Calculated properties

amorphous 1:1:2 indium-gallium-zinc oxide, O atom (bonded to 2 Ga and 1 Zn; 2.65 Å from the defect) at interstitial H (charge -1; as a hydroxyl; nearest metals Zn at 2.4 Å, Zn at 2.4 Å, Zn at 2.5 Å, Ga at 2.8 Å and In at 3.0 Å); r²SCAN (remark: such values missed their lab check; a learned potential made the glass; it may ionize in a larger cell; metals trap two of the electrons, and in HSE06 such forms are almost never as stable as charge +1); ¹⁷O quadrupolar coupling constant C_Q: -4.01 MHz; electric field gradient asymmetry parameter: 0.84